Computed values

Formula	Space group	System	Theory	Remark	Result
NiPd2Te4	P3m1	-	vdW-DF-cx	-	net magnetization 0.00 μ_B/atom
tungsten copper carbide (W<sub>7</sub>CuC<sub>8</sub>)	Fm-3m, No. 225	NM calculation	r2SCAN meta-GGA	-	theoretical density 14.59 g/cm³; cohesive energy 7.17 eV/atom; D(E<sub>F</sub>) 0.346 per eV per atom
cubic SrVO<sub>3</sub>(110) surface	-	-	r2SCAN meta-GGA	-	vacuum work function 4.14 eV
Ba2GaSbO6	Fm-3m	-	r2SCAN meta-GGA	-	G 90 GPa; modulus of elasticity 227 GPa
La-Ni-Ir-Al compound La<sub>4</sub>Ni<sub>3</sub>IrAl<sub>4</sub>	Pm, No. 6	-	r2SCAN+rVV10	-	net magnetization 0.00 μ_B/atom
LaMn<sub>2</sub>AsN(112) surface	Cmcm, No. 63	-	r2SCAN meta-GGA	on (112), nearest to Mn	E<sub>FS</sub>(NH<sub>3</sub> dissociation, adjacent fragments, r²SCAN) -1.47 eV
Cs<sub>2</sub>Zr<sub>6</sub>TiTa<sub>2</sub>C<sub>6</sub>Bi<sub>4</sub>	R-3, No. 148	-	r2SCAN meta-GGA	-	cell volume per atom 21.9 Å³ per atom
beta-Mn-type Mo<sub>3</sub>Al<sub>2</sub>C(110) surface	-	-	r2SCAN meta-GGA	-	adsorption energy of intact N<sub>2</sub> (r²SCAN) -1.02 eV
TeO2	P212121	-	r2SCAN+rVV10	-	self-trapping energy E<sub>ST</sub> of a hole 0.35 eV; depth of the in-gap state of the self-trapped hole 1.04 eV
Ti2OsIr2Ge2	F-43m	(310) surface	r2SCAN meta-GGA	-	vacuum work function 4.15 eV
Ca-Ni-Rh compound Ca<sub>2</sub>Ni<sub>7</sub>Rh<sub>3</sub>	P6/mmm, No. 191	-	r2SCAN meta-GGA	-	G 70 GPa; modulus of elasticity 181 GPa
aluminum iridium tantalum oxide (AlIrTa<sub>2</sub>O<sub>8</sub>)	Cmm2, No. 35	-	HSE06 hybrid DFT	-	net magnetization 0.00 μ_B/atom
K4Pd3Se2	P-3m1	-	r2SCAN meta-GGA	-	G 14 GPa; modulus of elasticity 35 GPa
BaAlGeN3	Pmc21	-	HSE06 hybrid DFT	-	net magnetization 0.00 μ_B/atom
Ho2ScOsB8	Pmc21	-	r2SCAN meta-GGA	4f moments left out	net magnetization 0.00 μ_B/atom
orthorhombic molybdenum hemicarbide	-	-	r2SCAN meta-GGA	-	net magnetization 0.00 μ_B/atom